With HSEsol, we obtain for RbBiCl6 (R-3m, rhombohedral) (on the lattice of CsBiCl6) a calculated Eg (direct) of 1.924 eV.
Calculations on Y2Ru2O7 pyrochlore (-3% biaxial strain in the (001) plane) with r²SCAN (remark: doubtful: the average over energy may be far from the value at the Fermi level itself, and can even change the other way) yield a N(E) within ~0.4 eV of EF of 0.240 states/eV per atom.
Calculations on Pb3MgS4 (P4/mmm, tetragonal) (+3% biaxial strain in the (001) plane, other dimensions held) with HSE06 yield a mean NN distance of 2.743 Å, a minimum distance from Mg to its nearest neighbors of 2.568 Å and a longest center-to-vertex distance in the Mg coordination polyhedron of 3.012 Å.
Calculations on PtTiMoS6 (P3m1) (on the lattice of PtSnMoS6) with rev-vdW-DF2 yield a calculated bandgap of 0.00 eV.
Calculations on Ti4Co5Al (P4/mmm, tetragonal) with PBEsol yield a N(E) within ~0.2 eV of EF of 1.005 states/eV per atom, a spin polarization around the Fermi energy of 1.10 % and a maximum site-projected spin moment of 0.690 Bohr magnetons.
Calculations on CsYbF3 (Pm-3m, cubic) with SevenNet-l3i5 (machine-learned potential) yield an E_form of -3.68 eV/atom.
Calculations on Fe5MnPd4 (Cmmm) with MACE-MPA-0 (machine-learned potential) (remark: without LO-TO splitting) yield an ω_max(Γ) of 223 cm⁻¹.
Calculations on C12H24As2Te2 (P-1, triclinic) with rVV10 yield a volume per atom of 10.7 Å³ per atom.
With HSE06, we obtain for SrBi2Se6 (P-31m) a calculated bandgap of 0.00 eV.
With HSE06, we obtain for BaVAs2O8 (C2/m, monoclinic) (at 10 GPa) a net magnetization of 0.08 μB per atom.
With HSE06, we obtain for CrMnCo4Al2 (P4/mmm, tetragonal) (remark: doubtful: the cell isn't fully relaxed) a N(E) within ~0.2 eV of EF of 0.538 states/eV per atom, a spin polarization around the Fermi energy of -31.97 % and a maximum site-projected spin moment of 3.723 Bohr magnetons.
With r²SCAN, we obtain for ZrVO4 (P2/c, monoclinic) (spins alternating (001) planes) a calculated Eg (direct) of 0.720 eV.